Computed values

GGA-PBE run on LaB6 [Pm-3m, #221] finished: density of states within about 0.2 eV of the Fermi energy = 0.128 states/eV per atom